At the r2SCAN+rVV10 level, initially bare amorphous HfO2, after adsorbing 0.8 HF per nm² (1.20 nm² cell) (remark: from a provisional projection; one patch of a glass that a learned potential made) shows an avg. ICOHP (O–Hf back bonds, intact), before modification, surface O binding 1 added H of -6.79 eV and a mean ICOHP of the intact O–Hf back bonds after modification, for surface O bonded to 1 added H of -4.22 eV.